Computed values

Crystal, Case, Functional, Remark, Formation energy [eV]
LiNbO3-type PbZnO3, "neutral V_Pb, 40-atom cell, from the pure elements", PBEsol+D3, doubtful: it includes the strain energy of another functional's geometry, 8.55